Task: estimate the r2SCAN result for monoclinic MnLi4O2F3 (space group C2/m, #12).
Answer: formation energy -2.8 eV atom⁻¹

Task: estimate the r2SCAN result for rhombohedral RhCdF6 (space group R-3, #148).
Answer: formation energy -2.0 eV atom⁻¹

Task: estimate the r2SCAN+U result for gillespite-type CrBaSi4O10.
Answer: formation energy -3.0 eV atom⁻¹

Task: estimate the r2SCAN result for orthorhombic K2O7Cl (space group Cmcm, #63).
Answer: formation energy -0.7 eV atom⁻¹

Q: What does r2SCAN+U give for triclinic MnBa2O3 (space group P-1, #2)?
A: The formation energy is -2.6 eV atom⁻¹.

Q: What does PBE give for tetragonal Os2V (space group I4/mmm, #139)?
A: The formation energy is 0.0 eV atom⁻¹.

Task: estimate the r2SCAN result for tetragonal IrCoTa4 (space group I422, #97).
Answer: formation energy -0.3 eV atom⁻¹

Task: estimate the r2SCAN+rVV10 result for orthorhombic ZrCuKTe3 (space group Cmcm, #63).
Answer: formation energy -0.9 eV atom⁻¹

Task: estimate the r2SCAN+rVV10 result for Rb2AgCuF6 (space group P4/mbm).
Answer: formation energy -2.3 eV atom⁻¹

Q: What does PBEsol give for trigonal Ir2OsCo (space group P-3m1, #164)?
A: The formation energy is 0.1 eV atom⁻¹.

Q: What does r2SCAN give for hexagonal Rh6LiSi4 (space group P-6m2, #187)?
A: The formation energy is -0.8 eV atom⁻¹.

Q: What does r2SCAN give for monoclinic Co2NiSe4?
A: The formation energy is -0.3 eV atom⁻¹.

Task: estimate the r2SCAN result for phenakite-type lithium zinc orthophosphate.
Answer: formation energy -2.3 eV atom⁻¹

Task: estimate the r2SCAN result for monoclinic BeVO6As (space group Cc, #9).
Answer: formation energy -2.1 eV atom⁻¹

Task: estimate the r2SCAN result for tetragonal CoTcReP (space group I-4, #82).
Answer: formation energy -0.3 eV atom⁻¹

Q: What does r2SCAN+U give for LiFeF4 (space group P-421m)?
A: The formation energy is -2.8 eV atom⁻¹.

Q: What does r2SCAN+D4 give for ZrCl2 (space group P-3m1)?
A: The formation energy is -1.9 eV atom⁻¹.
As measured, ZrCl2 (phase not stated) has a formation enthalpy of -120 kcal/mol (single crystal, 298.15 K).

Task: estimate the r2SCAN result for LaCu3V4O12 (space group Im-3).
Answer: formation energy -2.3 eV atom⁻¹

Task: estimate the r2SCAN+rVV10 result for tetragonal Zn2CaGe2 (space group I4/mmm, #139).
Answer: formation energy -0.4 eV atom⁻¹

Task: estimate the r2SCAN result for Sc2PtIn8 (space group P4/mmm).
Answer: formation energy -0.4 eV atom⁻¹

Q: What does HSE06 give for rhombohedral LiInSe2 (lithium selenoindate) (space group R-3m, #166)?
A: The formation energy is -0.9 eV atom⁻¹.

Task: estimate the r2SCAN+rVV10 result for monoclinic FeCl3 (iron trichloride) (space group Cm, #8).
Answer: formation energy -1.1 eV atom⁻¹
As measured, FeCl3 (trigonal, R-3) has a formation enthalpy of -397 kJ/mol.

Q: What does r2SCAN give for orthorhombic AlLiSi2O6 (space group C222, #21)?
A: The formation energy is -3.0 eV atom⁻¹.
When AlLiSi2O6 (spodumene, C2/c) is measured, the formation enthalpy is -3045 kJ/mol (298 K).

Q: What does r2SCAN+rVV10 give for 1T-manganese(IV) oxide (space group P-3m1, #164)?
A: The formation energy is -2.0 eV atom⁻¹.
As measured, MnO2 (pyrolusite, β, P42/mnm) has a formation enthalpy of -520.03 kJ/mol, or -1.7966 eV/atom.